DFT results

formula & symmetry & case & theory & DOS near E$_{F}$ (about ±0.2 eV) [states/eV per atom] & energy relative to the unstrained structure [meV per atom] & mean biaxial stress (tension positive) [GPa] \\
\hline
Zn$_{4}$ZrP$_{2}$As$_{2}$ & P4/mmm & +2% biaxial strain in the (001) plane, other dimensions held & GGA-PBEsol & 0.169 & 8.311 & 3.510 \\